At the HISS level, nickel silver fluoride (NiAgF2) in R-3m shows a total magnetic moment per atom of 0.49 Bohr magnetons per atom. At the HSEsol level, KClF2 (11-20) in R-3m (13.0 Å film) shows an electron affinity (EA) of 2.36 eV. At the PBEsol+DMFT level, Ta4CrMo5C4N6 in P3m1 (far pair) shows a maximum long-time d-shell magnetic moment in the paramagnetic phase of 0.303 μB and a max. d-shell μ_inst of 1.964 μB. At the r²SCAN level, a neutral Si-on-Se antisite defect (Si_{Se}) (site 2 of 2) in Y4SiSe3 in I4/mmm (32-atom cell) shows a DOS within ~0.4 eV of EF of 0.283 states/eV per atom. At the GAM level, substitutional vanadium on the Nb site in strontium niobium oxide (Sr3Nb2O7) in I4/mmm (1 in 4) shows an energy of substitution of -0.65 eV. According to HSE06, In5BN3P3 in P3m1 has a second-order elastic constant C33 of 233.9 GPa, a second-order elastic constant C44 of 34.49 GPa and a Poisson's ratio (Voigt–Reuss–Hill average) of 0.320. According to HSEsol, the Y-Sc-Al compound YSc2Al in P4mm has a DOS within ~0.2 eV of EF of 0.945 states/eV per atom and an average electron speed at the Fermi level of 2.541 10⁵ m/s. According to MACE-MPA-0 (machine-learned potential), the Ti-Co-Al compound Ti6Co7Al16 in Fm-3m has a ΔHf of -0.52 eV/atom. According to r2SCAN+SOC, Ga substituting for Al (site 1 of 2) in Ni4ZnAl3 in P4/mmm (1 in 12) has a DOS within ~0.4 eV of EF of 0.465 states/eV per atom. According to TM, LiCu2AgZrSe4 in P-42m (remark: doubtful: the cell and its end members may not have kept one structure) has an alloy formation enthalpy from the P-43m parent compounds LiAg3ZrSe4 and LiCu3ZrSe4 of -14.35 meV/atom. At the r²SCAN level, Zr substituting for Sc (next to 10 In and 2 Sc) in Sc3In7 in P-1 (1 in 9) shows an a of 4.398 Å, a b of 6.312 Å, a unit cell dimension c of 8.547 Å, an average distance from the dopant site to its 12 nearest neighbors of 3.174 Å and a change in cell volume per atom of -0.304 %. According to HISS, the (110) surface of Ta5WMo4 in P4/mmm (4.5 Å film) has a work function Φ of 4.72 eV.